Simulation summary

Calculations on a substrate-free Hf₀.₅Zr₀.₅O₂ film 5 cation layers thick, cut parallel to the (111) plane of the non-polar Pbcn crystal (indexed on a 4.9 × 5.7 × 5.2 Å cell, Hf and Zr in alternate planes, with 2 × (O replaced by NH) on each face per 48 Å² cell) with r2SCAN on r2SCAN+rVV10 geometries (remark: not checked against measurements) yield an energy of the crystal that it was cut from relative to the bulk monoclinic (P21/c) phase of 107.4 meV per cation.
With r2SCAN on r2SCAN+rVV10 geometries, we obtain for a substrate-free ZrO₂ film 6 cation layers thick, cut parallel to the (100) plane of the non-polar Pbcn crystal (indexed on a 5.0 × 5.6 × 5.2 Å cell, with 1 × (O replaced by NH) on each face per 29 Å² cell) (remark: not checked against measurements) an energy of the crystal that it was cut from relative to the bulk monoclinic (P21/c) phase of 125.9 meV per cation.